Computed values

* CuRu3 in No. 187: PET-OMAD-S (machine-learned potential) E_form 0.13 eV per atom
* Cd2BaCSe in No. 156, neutral O interstitial (O_{i}), -1% biaxial epitaxial strain on (0001) (ordered-phase indexing), 30-atom simulation cell: DFT (PBE) maximum host-atom displacement 0.564 Å
* MoWSSe3 in No. 156, neutral S monovacancy (V_{S}), 24-atom simulation cell: rVV10 average displacement of first-nearest-neighbor atoms away from the defect site -0.019 Å, maximum host-atom displacement 0.057 Å
* InAl2B3SbAs5 in No. 8: PET-OMat-S (machine-learned potential) bulk modulus B0 75 GPa
* SnMg2S3 (10-10) surface in No. 164, film 9.8 angstroms in thickness: DFT (r2SCAN) computed energy gap 1.34 eV
* Ti4CN3 in Pm-3m, O substituting for C, 1 in 4: DFT (PBEsol) lattice constant a 4.226 Å, doped-site bond distance d_avg, averaged over the 6 nearest neighbours 2.191 Å, per-atom volume change ΔV/V0 -0.057 %
* CrScC2 (11-20) surface in No. 194, film 4.9 angstroms in thickness: DFT (PBE) (remark: doubtful) average nearest-neighbour interatomic distance 1.841 Å, slab thickness between the outermost nuclei 3.284 Å, smallest interatomic separation 1.409 Å
* Hf2ZrTi2N5 in C2/m, Mo substituting for Ti, 1 in 6: DFT (PBEsol) substitutional energy 2.75 eV
* SnHfO4 in No. 11: SevenNet-0 (machine-learned potential) volume per atom 11.9 Å3/atom
* α-VSr2O4 (001) surface, film 6.3 angstroms in thickness: AM05 net magnetization 0.10 Bohr magnetons per atom
* Sc2CO in No. 166, neutral C monovacancy (V_{C}), 28-atom simulation cell: DFT (r2SCAN) average displacement of first-nearest-neighbor atoms away from the defect site 0.096 Å, maximum host-atom displacement 0.097 Å
* Na3I2Br (11-20) surface in No. 187, film 8.6 angstroms in thickness: r2SCAN+D4 (remark: doubtful: it includes the strain energy of another functional's geometry) surface energy σ 0.24 J m-2